Calculations on a neutral tungsten-on-molybdenum antisite (WMo) (next to 4 Mo and 4 W) in ordered W0.625Mo0.375 (Pmm2, orthorhombic) (supercell size: 32 atoms) with r²SCAN yield a D(E) averaged from about 0.4 eV below to about 0.4 eV above EF of 0.476 states/eV per atom.
Calculations on a (100)-oriented surface of VSiSb (P4/nmm, tetragonal) (5.3 Å thick film) with HSE12s yield a total magnetic moment per atom of 0.48 μB per atom.
With r²SCAN, we obtain for the (010) surface of Ca3Rh (Pnma) (9.3 Å film) an E_surf of 0.53 J m⁻².
Calculations on Hf substituting for Ta (site 2 of 3) in ZrTaC2 (P3m1) (1 in 9) with r²SCAN yield a cell length a of 3.242 angstrom, a c of 15.92 angstrom, an average bond length at the dopant site (6 nearest neighbors) of 2.288 angstrom and a volumetric strain based on volume per atom of 0.641 %.
Calculations on chlorine at the sulfur position (ClS) in Cd3STe2 (Imm2, orthorhombic) (1 of 5 replaced) with HSE yield a computed max. energy gap near EF of 1.315 eV and a computed energy separation between the highest filled and lowest empty states of 0.000 eV.
Calculations on the (010) surface of La2Ni2Ga (C2/c) (11.0 Å film) with r²SCAN+rVV10 yield a D(E) averaged from about 0.2 eV below to about 0.2 eV above EF of 0.761 states/eV per atom.
Calculations on a (010)-oriented surface of Rb2TiBr4I2 (C2/m, monoclinic) (11.2 Å thick film) with HSE yield a computed direct gap Eg,dir of 2.415 eV.
Calculations on a thin film exposing the (10-11) face of YSi2 (yttrium silicide) (t ≈ 8 Å, outermost Si atoms replaced with Sn) with r²SCAN yield an E_vac − EF of 4.10 eV.
Calculations on a neutral magnesium monovacancy (VMg) in MgPd5Te (magnesium palladium telluride) (P4/mmm, tetragonal) (supercell size: 28 atoms, reference: pure elements) with PET-MAD-S 1.6 (machine-learned potential) yield an energy of formation of 3.43 eV.
Calculations on intermetallic Y2IrGa3 (P63/mmc, hexagonal) with r²SCAN yield a V/N of 18.6 Å3/atom.
With HSE, we obtain for a (101)-oriented surface of Ag2CdI4 (silver cadmium iodide) (I-42m, tetragonal) (5.7 Å thick film) a valence band maximum below the vacuum level of 6.78 eV.
With r²SCAN, we obtain for intermetallic TaMo3Ru10Co2 (I4/mmm, tetragonal) a crystallographic density Dx of 12.05 g/cc, a mean nearest-neighbour (NN) spacing of 2.644 angstrom, a cell length a of 5.395 angstrom, a c of 15.12 angstrom, an average distance d_avg from Ta to the 12 nearest atoms of 2.735 angstrom and an average distance d_avg from Mo to the 12 nearest atoms of 2.675 angstrom.
Calculations on antimony at the germanium position (SbGe) in Zr2TiGeO8 (P2, monoclinic) (1 of 4 replaced) with WC yield a total magnetic moment per cell of 0.998 μ_B and a largest local magnetic moment (spin contribution) of 0.194 μ_B.
With r²SCAN, we obtain for a neutral Se-on-Te antisite (site 1 of 3) in W3MoSe2Te6 (P-6m2) (36-atom cell, from the pure elements) (remark: doubtful: it includes the strain energy of another functional's geometry) an energy of formation of -0.84 eV.
With BLYP, we obtain for a neutral germanium monovacancy (VGe) (next to 2 Hf, 3 Pd and 4 Sc) in Sc2HfPd3Ge3 (scandium hafnium palladium germanide) (Amm2, orthorhombic) (supercell size: 36 atoms) a D(E) averaged from about 0.4 eV below to about 0.4 eV above EF of 0.573 states/eV per atom.
Calculations on the (010) surface of Y2RhSi2 (C2/m) (6.3 Å film) with HSE yield an E_vac − EF of 3.71 eV.